Calculated properties

According to r2SCAN, Mo2Pd3 [#139] has an E_f of 0.0 eV/atom.
According to the study of doping limits (r2SCAN, against HSE06's band edges), hexagonal BTO has an n-type doping limit below the conduction band minimum of -0.85 eV, an E_pin(p-type) − E_VBM of 1.35 eV and a lower of the two doping limits, each measured into the gap from its band edge of -0.85 eV.
At the optB86b-vdW level, In3Te4 [#166] shows a net spin moment of 0.0 μB per atom.
According to r2SCAN, a neutral N vacancy in YZr5N6 [C2/m] (N-rich) has a defect formation energy of 3.7 eV.
According to r2SCAN+rVV10, Hg12Mg3NiSe16 [#42] has a largest atomic magnetic moment of 1.36 μB, a spontaneous magnetization of 0.00 T and an energy advantage of parallel spin alignment over the best alternative arrangement of -9 meV per magnetic atom.
According to r2SCAN+rVV10, KSnBr3 [Pnma] has a net spin moment of 0.0 μB per atom.
According to r2SCAN, Vac_{Zn}[0] in AgLiZn6 [#25] (Zn-rich) has a defect formation energy of 0.7 eV.
At the r2SCAN level, the (210) face of LiSbYb [#62] shows a r2SCAN molecular adsorption energy of CH4 of -0.22 eV.
At the r2SCAN+rVV10 level, Br48Er7GaNa24 [#2] (remark: 4f moments left out) shows a net spin moment of 0.0 μB per atom.
According to LDA, low-temperature Ge3Ru2 has a B_0 of 199 GPa.
According to r2SCANh, O16Sn7Ti [#148] has an E_f of -1.9 eV/atom.
According to r2SCAN+rVV10, BaSrZnWO6 [F-43m] has a B_0 of 153 GPa.
According to r2SCAN, the (210) face of Dy2MgSi2 [#127] has an electron work function of 4.0 eV.
At the r2SCAN level, interstitial O in MnGeN2 [Pna21] shows a change in cell volume induced by one extra oxygen atom of 1.3 Å³ and a difference in total cell magnetic moment (with minus without one interstitial O atom) of 0.00 μB.
At the r2SCAN level, ordered MgTe0.25Se0.75 [#31] shows a cell volume per atom of 28 Å³ per atom.
According to r2SCAN, the (11-20) face of CdMgPd [#194] has a surface energy per unit area of 1.0 J/m^2.
At the HSE06 level, Sc2SiO5 (scandium oxyorthosilicate) [#15] shows an optical dielectric constant of 3.28, a lowest optical phonon frequency ω_opt(Γ) of 123 cm^-1 and an ω_max(Γ) with LO–TO splitting of 1063 cm^-1.
When MnAl3 (phase not stated) is measured, the band gap is 0 eV (metallic, no gap). At the r2SCAN level, MnAl3 [Pnma] (no spin) shows a calculated VBM–CBM gap of 0.0 eV.
Experiment gives Cd2Nb2O7 (Fd-3m) a density of 6.28 g/cm³ (cubic, 298 K). At the HSE06 level, Cd2Nb2O7 [Fd-3m] shows a calculated direct band gap of 4.09 eV, a calculated band gap with SOC of 3.59 eV, a D_calc of 6.22 g/cc and a signed distance to the hull of all other phases (positive above) of 13 meV/atom.
At the r2SCAN+rVV10 level, Cd8PdSb32Sn16Zn7 [#81] shows a net spin moment of 0.0 μB per atom.
According to HSE06, C6H8N4 [#14] has a calculated direct band gap of 4.30 eV.
According to r2SCAN, the (110) face of B2 RhSc has an electron work function of 4.0 eV.
According to r2SCAN, As2O8PbRa2 [#166] has a cell volume per atom of 16 Å³ per atom.
At the r2SCAN level, La4Mg [#139] shows a D_calc of 5.38 g/cc, a signed distance to the hull of all other phases (positive above) of -14 meV/atom, an energy of cohesion of 3.55 eV/atom and a N(E_F) of 0.90 per eV per atom.